DFT results

When tetragonal Sc3AgAl2 (space group P4/mmm, no. 123) is calculated with GGA-PBEsol (remark: without LO-TO splitting), the highest-frequency Γ mode without LO–TO splitting is 289 cm⁻¹.
We ran CHGNet 0.3.0 (machine-learned potential) on rhombohedral Ga5N3As2 (space group R3m, no. 160) (+2% equibiaxial strain in (10-10), other strain components zero) (remark: without LO-TO splitting) and found that its highest-frequency Γ mode without LO–TO splitting is 513 cm⁻¹.
We ran GGA-PBEsol on orthorhombic Pd3Cu2Ge (space group Cmmm, no. 65) (-1% axial strain in the [010] direction) (remark: without LO-TO splitting) and found that its highest-frequency Γ mode without LO–TO splitting is 228 cm⁻¹.
We ran PET-OMat-S (machine-learned potential) on hexagonal Mg3AuAl3Si2 (space group P-62m, no. 189) (remark: without LO-TO splitting) and found that its highest-frequency Γ mode without LO–TO splitting is 334 cm⁻¹.